Computed values

DFT (r2SCAN) predicts that the V_Ga–H_i pair in indium gallium zinc oxide (InGaZnO4) (P2/m, monoclinic) (Ga and Zn ordered in rows, charge -2, Cs symmetry, local vibrational mode: the 3rd highest of 3, a bend or wag of H across its bond to O) has an isotope shift of the harmonic wavenumber (¹⁸O in place of ¹⁶O at an O 0.98 Å from the defect's H) of -4.4 cm-1.

r2SCAN+rVV10 gives a Si atom (in C6H16NSi; bonded to N and 2 C, and to O of the surface) of the adsorbed product of the step O-H* + SiMe3(NEt2) → O-SiMe2(NEt2)* + CH4 on SiO2(101) (α-cristobalite, single SiOH: 4.9 nm⁻²) (adsorption density 0.61 nm⁻²) (remark: the product may have lower forms) a bond length Si-N of 1.77 Å, a shortest bond length Si-C of 1.85 Å, a longest bond length Si-C of 1.86 Å, a bond length Si-O (to the surface) of 1.64 Å and a height above the adsorbate-free surface's top heavy atom of 1.6 Å.